DFT results

InSn [P4/mmm] | SCAN | density of states N(E) averaged over approximately EF ± 0.2 eV: 0.518 states/eV per atom
Mg3Pb2HgS6 [P3m1], on the lattice of Mg3Cd2HgS6 | PBEsol+SOC | calculated bandgap energy: 0.63 eV